When RuV3 [Cmcm, No. 63] is calculated with r²SCAN+SOC, the density of states within about 0.2 eV of the Fermi energy is 0.528 states/eV per atom.

We ran r²SCAN+rVV10 on neutral Va_Ni (site 2 of 2) in In3Ag3Ni4 [P-3m1, No. 164] (30-atom supercell) and found that its density of states within about 0.4 eV of the Fermi energy is 0.542 states/eV per atom.

We ran GGA-PBEsol on the (110) face of Ru4VZr5 [P4/mmm, No. 123] (4.6 Å thick) (remark: not the ground state; doubtful) and found that its work function φ is 4.0 eV.

We ran PET-OMAD-S (machine-learned potential) on neutral C_N in Sc8CN3S3 [R-3m, No. 166] (60-atom supercell, referenced to the pure elements) and found that its defect formation enthalpy ΔHf is 2.5 eV.

We ran HSEsol on the (101) face of Co3Si [I4/mcm, No. 140] (8.0 Å thick) (remark: doubtful: it includes the strain energy of another functional's geometry) and found that its surface energy σ is 1.5 J m⁻².

We ran HISS on Hf3Ge2 [P4/mbm, No. 127] and found that its density of states within about 0.4 eV of the Fermi energy is 0.457 states/eV per atom.

We ran HSE06+D3 on a two-dimensional crystal of BSe [P-3m1, No. 164] (1L) (remark: doubtful) and found that its CBM effective mass is 0.29 m_e.

When P_S (3-fold site) in Mn3LiS4F2 [P-3m1, No. 164] (1 out of 12) is calculated with rVV10, the density of states within about 0.4 eV of the Fermi energy is 0.372 states/eV per atom, the spin polarization near the Fermi level is 80.00 %, the total spin moment per cell is 35.11 Bohr magnetons and the highest spin magnetic moment among all atomic sites is 3.996 Bohr magnetons.

We ran HISS on the (100) surface of AgZn2AlSe4 [I-42m] (11.5 Å film) and found that its theoretical minimum direct band gap is 2.490 eV.

We ran GGA-PBEsol on a sheet of ZrTiS4 and found that its electron affinity (EA) is 5.7 eV.

When P_Se (next to 1 Bi and 3 In) in BiIn2Se4 [Imma, No. 74] (1 out of 16) is calculated with r²SCAN+SOC, the density of states within about 0.4 eV of the Fermi energy is 0.255 states/eV per atom.

When Al_Zn in Zn3Cu4 [R-3, No. 148] (x_Al = 8.33%) is calculated with r²SCAN+rVV10, the density of states within about 0.4 eV of the Fermi energy is 0.254 states/eV per atom.

When the (11-20) face of RhNaRb2Cl6 [P-3m1, No. 164] (10.4 Å thick) is calculated with r²SCAN, the theoretical band gap is 1.6 eV.

We ran vdW-DF3-opt1 on the (010) surface of SrRh2B2 [Fddd] (9.3 Å film) and found that its theoretical band gap is 0.0 eV.

When the (010) face of AgSbSe [Pnma, No. 62] (10.7 Å thick) is calculated with r²SCAN, the surface energy σ is 0.4 J m⁻².

When N_S (site 1 of 8) in NbZrHf2S8 [P3m1, No. 156] (1 out of 24) is calculated with HSE06+D3(BJ), the ΔE_sub is 2.1 eV.

We ran r²SCAN on the (001) face of AlCuNi [Cmcm, No. 63] (7.6 Å thick) and found that its density of states within about 0.2 eV of the Fermi energy is 0.428 states/eV per atom.

We ran DFT-LDA on Cd_Mg in Pt9Mg2Sb [P4/mmm, No. 123] (1 out of 8) and found that its density of states within about 0.4 eV of the Fermi energy is 0.636 states/eV per atom.

We ran r²SCAN+SOC on the (10-11) face of Ir4Ru [R-3m, No. 166] (9.3 Å thick) and found that its work function φ is 5.2 eV.

We ran GGA-PBEsol on Zn4Ag [Immm, No. 71] and found that its mean atomic volume is 15 Å³/atom.

We ran SOGGA on neutral Pt_Ge in PtScGe [Pnma, No. 62] (24-atom supercell) and found that its density of states within about 0.4 eV of the Fermi energy is 0.494 states/eV per atom.

We ran DFT-LDA on Ga3AlAu3CuZr4 [R3m, No. 160] (remark: doubtful: it includes the strain energy of another functional's geometry) and found that its E_form is -0.6 eV per atom.

When BaRuIrGe2 [I-4m2] is calculated with PET-OMat-S (machine-learned potential) (remark: without LO-TO splitting), the ω_max(Γ) is 257 cm-1.

We ran Hartree-Fock on Al_Zn (site 1 of 5) in Zn5HgS3Te3 [P3m1, No. 156] (1 out of 15) and found that its theoretical largest Eg near the Fermi energy is 1.817 eV and its theoretical energy gap between occupied and unoccupied states is 0.000 eV.

We ran r²SCAN on the (101) face of Sn2CuLi2 [I41/amd, No. 141] (8.6 Å thick) and found that its nearest-neighbor distance averaged over all atoms is 2.591 Å, its distance between the top and bottom atomic planes of the slab is 7.680 Å and its shortest interatomic distance is 2.452 Å.

When Bi_Ge in a sheet of AlGeTe3 (1 out of 4) is calculated with r²SCAN, the work function φ is 5.4 eV.

When a neutral S vacancy (next to 2 Pd and 1 S) in PtPdS4 [P21/c] (24-atom cell, from the pure elements) is calculated with LAK (remark: doubtful: it includes the strain energy of another functional's geometry), the defect formation enthalpy ΔHf is 1.6 eV.

We ran DD-RSH-CAM on Pd substituting for Mg in chalcopyrite MgSiAs2 [I-42d] (1 in 16) and found that its theoretical energy gap between occupied and unoccupied states is 1.208 eV.

When ordered MoSe0.5Te1.5 [P2/m, No. 10] is calculated with TPSSh, the theoretical largest Eg near the Fermi energy is 1.073 eV and the theoretical energy gap between occupied and unoccupied states is 1.073 eV.

We ran GGA-PBEsol on K2RbCl3 [Immm, No. 71] and found that its static εr is 5.

We ran GGA-PBEsol on the (001) surface of YNiGeSi [Cmcm] (8.0 Å film) and found that its density of states within about 0.2 eV of the Fermi energy is 0.509 states/eV per atom.

We ran MACE-MPA-0 (machine-learned potential) on the (100) surface of Sc2Ti2Sn2O [I4/mmm] (10.3 Å film) and found that its surface energy σ is 1.2 J m⁻².